With HSE, we obtain for the Ni_Si defect in 3C-SiC (space group F-43m) (spin-polarized, total moment 2 μB at charge state 0 and 3 μB at charge state -1) a transition level above valence band (0/-1) of 0.93 eV and a transition level below conduction band (0/-1) of 1.30 eV.
Calculations on the N_P–Va_In complex in zinc blende InP (space group F-43m) (most stable geometry for each charge state) with HSE yield a transition level above valence band (-2/-3) of 0.88 eV, a pressure coefficient of the transition level's height above the valence band (-2/-3) of -27 meV/GPa and a pressure coefficient of the transition level's depth below the conduction band (-2/-3) of 115 meV/GPa.
With DD-RSH-CAM, we obtain for the P_i defect in cubic BAs (remark: a lower state may be missing; not converged with the cell's size; a charge may not be stable; this method missed its lab check) a transition level above valence band (0/-1) of 0.81 eV and a transition level below conduction band (0/-1) of 0.98 eV.
With DD-RSH-CAM, we obtain for the Si_i defect in rutile TiO2 (space group P42/mnm) (remark: a lower state may be missing; this method missed its lab check) a transition level above valence band (+4/+3) of 3.83 eV and a transition level below conduction band (+4/+3) of 0.25 eV.
Calculations on the Mo_Sn defect in alpha-SnO (space group P4/nmm) with r²SCAN+rVV10 with HSE06 band edges (remark: an unsure finite-size correction; less sure for a partly filled d or f shell; this method missed its lab check) yield a transition level above valence band (+1/0) of 0.20 eV and a transition level below conduction band (+1/0) of 0.07 eV.
Calculations on the Va_Zn–H_i complex in wurtzite ZnO (space group P63mc) (most stable geometry for each charge state) with HSE (remark: not checked against measurements) yield a transition level above valence band (0/-1) of 0.70 eV, a pressure coefficient of the transition level's height above the valence band (0/-1) of -14 meV/GPa and a pressure coefficient of the transition level's depth below the conduction band (0/-1) of 31 meV/GPa.
With HSE, we obtain for substitutional N on the Se site in a freestanding puckered SnSe monolayer (remark: such values missed their lab check) a transition level above valence band (+1/-1) of 0.37 eV, a transition level below conduction band (+1/-1) of 1.23 eV and a transition level relative to the vacuum level (+1/-1) of -4.40 eV.
Calculations on the W_Cd defect in hawleyite (CdS) with r²SCAN with HSE06 band edges (remark: spin-orbit coupling matters here, and is left out; less sure for a partly filled d or f shell; a charge may not be stable; an unsure finite-size correction) yield a transition level above valence band (+4/+3) of 0.11 eV and a transition level below conduction band (+4/+3) of 2.00 eV.
With DD-RSH-CAM, we obtain for the C_O defect in ordered Hf0.5Zr0.5O2 (space group P21) (ordered alloy, substitution at a 2a site surrounded by 2 zirconium, 2 hafnium and 4 oxygen atoms, on average 2.38 Å away) (remark: an unsure finite-size correction) a transition level above valence band (+6/+4) of 3.27 eV and a transition level below conduction band (+6/+4) of 3.47 eV.
With HISS, we obtain for the O_i defect in wurtzite GaN (total spin moment of 1 μB in the -1 charge state and 0 μB in the -2 charge state, with a metastable structure in the -1 charge state) (remark: one charge is never the lowest (negative U); this method missed its lab check) a transition level above valence band (-1/-2) of 2.12 eV and a transition level below conduction band (-1/-2) of 1.94 eV.
Calculations on the Ti_i defect in zinc blende AlAs (space group F-43m) with r²SCAN with HSE06 band edges (remark: a lower state may be missing; less sure for a partly filled d or f shell) yield a transition level above valence band (+2/+1) of 0.65 eV and a transition level below conduction band (+2/+1) of 1.44 eV.
Calculations on the As_Nb defect in rhombohedral LiNbO3 (space group R3c) with r²SCAN with HSE06 band edges (remark: the host's gap is unsure; the carriers probably lie mostly on the host's atoms) yield a transition level above valence band (0/-2) of 3.67 eV and a transition level below conduction band (0/-2) of 1.36 eV.
With DD-RSH-CAM, we obtain for the F_i defect in zinc blende ZnSe (space group F-43m) (remark: a lower state may be missing; this method missed its lab check) a transition level above valence band (+1/-1) of 0.61 eV and a transition level below conduction band (+1/-1) of 2.47 eV.
With r²SCAN, we obtain for the Pt_i defect in Si-I (most stable geometry for each charge state) (remark: one charge would lose its carrier to a band) a transition level above valence band (+1/0) of -0.11 eV, a pressure coefficient of the transition level's height above the valence band (+1/0) of -6 meV/GPa and a pressure coefficient of the transition level's depth below the conduction band (+1/0) of -12 meV/GPa.
Calculations on the La_Ga defect in zinc blende GaSb with DD-RSH-CAM (remark: an unsure finite-size correction; not converged with the cell's size; spin-orbit coupling matters here, and is left out; less sure for a partly filled d or f shell; a charge may not be stable) yield a transition level above valence band (+2/0) of 0.17 eV and a transition level below conduction band (+2/0) of 0.84 eV.
With rev-vdW-DF2, we obtain for Cu_int inside the layer in free-standing InSe monolayer (remark: depends on the cell's size; the same atoms are lower as another defect; its spin or shape changed in this method; such values missed their lab check) a transition level above valence band (0/-1) of 1.90 eV, a transition level below conduction band (0/-1) of -0.44 eV and a transition level relative to the vacuum level (0/-1) of -4.26 eV.